Calculated properties

formula  theory  remark  average band velocity magnitude at EF [10⁵ m/s]
B2 MgPd  PBE  doubtful  7.895